When the reaction O-[C4H12NSi]* + Ru(dmpd)2 → O-Ru(dmpd)* + [C4H12NSi]dmpd (Ru(dmpd)2 = bis(2,4-dimethylpentadienyl)ruthenium) at a full inhibitor layer of bis(dimethylamino)dimethylsilane (bound by SiMe2(NMe2)2 + H* → SiC4H12N* + C2H7N; 2.1 per nm²), less one molecule per cell, on a-SiO2 (4.1 OH/nm²) (10 Pa gas pressure, 1.45 nm² cell) is calculated with transition-state theory on optB88-vdW//r²SCAN+rVV10 (remark: not checked against measurements; from a constrained structure, not a true saddle; one patch of a glass that a learned potential made; the final products' energy is unknown; the reference layer relaxed to a lower form; the slab has a lower form; with estimated vibrations), the base-10 logarithm of the per-site net rate in s⁻¹ at 150 °C, assuming no competing reactions is -43.7, the base-10 logarithm of the per-site net rate in s⁻¹ at 250 °C, assuming no competing reactions is -35.6 and the base-10 logarithm of the per-site net rate in s⁻¹ at 350 °C, assuming no competing reactions is -30.1.